First-principles data

Within a collision-limit estimate on ωB97M(2)//PBE0-D3(BJ), the gas-phase reaction [Zn(NEt2)2]2 → 2 Zn(NEt2)2 (remark: not checked against measurements) is found to have a log10 of the upper-bound first-order rate constant (s⁻¹) in the high-pressure limit at 200 °C of 4.4, a log10 of the upper-bound first-order rate constant (s⁻¹) in the high-pressure limit at 300 °C of 7.1 and a log10 of the upper-bound first-order rate constant (s⁻¹) in the high-pressure limit at 400 °C of 9.0.

Within r2SCAN ΔSCF, a Ga atom (neighbours O at 1.86, 1.86, 1.87 and 1.90 Å; nearest metal Ga at 2.85 Å) in amorphous Ga2O3 (defect-free, quenched sample 3) (remark: not checked against measurements; a learned potential made the glass) is found to have an EB(Ga 2p) − ⟨EB(Ga 2p, defect-free film)⟩ of 0.22 eV.

Within r2SCAN with half a core hole, a hydroxyl's O at interstitial H (charge +1) in amorphous In-Ga-Zn oxide (In:Ga:Zn = 2:1:2) (remark: such values missed their lab check; a learned potential made the glass; some sites aren't minima in HSE06; some sites include a lasting rearrangement of the glass) is found to have an E_centroid (O K-edge XAS, 528–548 eV, 1 eV broadening, calibrated to expt. ZnO peak, avg. of 14 sites) of 540.01 eV, an O K-edge NEXAFS centroid position over 528–548 eV, lowest among 14 sites, after broadening by 1 eV and aligning to the peak measured for ZnO of 539.65 eV, a center of gravity of the O K-edge absorption spectrum between 528 and 548 eV (broadened by 1 eV, calibrated against the measured peak of ZnO, highest of 14 sites) of 540.54 eV, a dispersion (1 s.d.) of oxygen K-edge X-ray absorption centroids across 14 sites of 0.31 eV, a normalized first moment of the O K-edge XAS (528 to 548 eV, 1 eV broadening, aligned to the measured ZnO peak), averaged across the 3 sites with bonds to 2 In and 1 Zn of 540.03 eV and a normalized first moment of the O K-edge XAS (528 to 548 eV, 1 eV broadening, aligned to the measured ZnO peak), averaged across the 3 sites with bonds to 1 In and 1 Zn of 540.06 eV.

Within r2SCAN meta-GGA, substitutional Ir on the Hf site (Ir_Hf) in monoclinic HfO₂ in P2₁/c (total spin moment of 0 μB in the -1 charge state and 1 μB in the -2 charge state) (remark: a lower electronic state was found; one charge is never the lowest (negative U); from an extrapolated curve; such values missed their lab check) is found to have an energy released on relaxing charge state -2 from the equilibrium geometry of charge state -1 to its own of 1.67 eV.

atomic I adsorbed on Si-terminated MnP-type RhSi(011) (axes b < a < c) was studied in optB88-vdW//rev-vdW-DF2 (remark: the same calculation in rev-vdW-DF2 missed its lab check), where its binding energy to the surface (negative if bound) equals -2.54 eV and its formation energy (reference species: HI(g), H₂(g)) equals -1.47 eV.

Within rev-vdW-DF2 with HSE06 band edges, substitutional C on the Ge site (C_Ge) in zinc-blende GeSi in F4̄3m (atoms exchanged with reservoirs of the pure elements) (remark: not checked against measurements) is found to have a midgap formation energy of 1.27 eV and an energetically most favorable charge state, Fermi level halfway between VBM and CBM of 0.00 e.

Within r2SCAN+rVV10, the band of the antisymmetric Si-H stretch of SiH3 bonded to Si (one mode per cell) at the reacting site after the step Si2H6(g) → Si2H5* + H* (at neighbouring atoms of two dimers in one row (bare Ge and bare Ge)) on pristine Ge(001)(2×1) (A_cell = 2.6 nm²) (remark: the product may have lower forms) is found to have a harmonic frequency of 2218 cm-1, an anharmonic wavenumber estimated from a Morse potential of 2142 cm-1 and a harmonic wavenumber ν̃ of the deuterated analogue (D instead of H) of 1601 cm-1.

an isolated pair of neutral Sn and Re atoms (lowest electronic state found, spin-unrestricted) was studied in scalar-relativistic r2SCAN, where its expectation value of the S² operator with the atoms 1.5 Å apart equals 1.04, its expectation value of the S² operator with the atoms 1.6 Å apart equals 3.80, its expectation value of the S² operator with the atoms 1.8 Å apart equals 3.79, its expectation value of the S² operator with the atoms 2 Å apart equals 3.84, its expectation value of the S² operator with the atoms 2.2 Å apart equals 4.01 and its expectation value of the S² operator with the atoms 2.4 Å apart equals 4.38.

Mg on In's site with added H near the interface of amorphous Al2O3 on bixbyite In2O3(001) (3.8 Å into the bixbyite In2O3 from interface 1) was studied in r2SCAN meta-GGA (remark: one site in one model; not checked against measurements), where its binding energy EB of H (free-atom reference, εF = E_VBM of cubic bixbyite In₂O₃, positive for exothermic binding) equals 4.56 eV, its binding energy with respect to free atomic hydrogen for a mid-gap Fermi level in bixbyite-type In₂O₃ (positive means favourable) equals 4.09 eV and its energy cost of removing the bound H as a free atom with EF at the conduction band edge of bixbyite-phase In₂O₃ equals 3.26 eV.

the YCl₂ + Br channel of gas-phase YCl₂Br dissociation was studied in PBE0-D3(BJ)//ωB97X-D3(BJ) (remark: not checked against measurements), where its BDE(0 K) equals 4.60 eV.

Within r2SCAN ΔSCF, B on Si's site next to Ge on Si's site in diamond cubic Si in Fd-3m (charge -1, atom: Ge with 1 B at 2.15 Å and 3 Si at 2.42 Å, part of the defect) (remark: such values missed their lab check; one k-point can split like atoms by about 0.3 eV) is found to have a Ge 2p core-level binding energy shift relative to substitutional Ge on the Si site in charge state 0 of -0.40 eV, an initial-state term of ΔEB(Ge 2p) (reference: Ge on the Si site, defect charge 0) of -0.44 eV and a Ge 2p XPS shift due to final-state effects (referenced to germanium substituting for silicon in the 0 charge state) of 0.04 eV.

CO₂ on the (111) surface of iridium precovered with 3.9 CH species per nm² (lateral cell area: 1.03 nm²) was studied in optB88-vdW//rev-vdW-DF2 (remark: the same calculation in rev-vdW-DF2 missed its lab check on clean surfaces), where its binding energy to the surface (negative if bound) equals -0.29 eV and its change in adsorption energy relative to the clean surface (positive = weaker binding) equals -0.06 eV.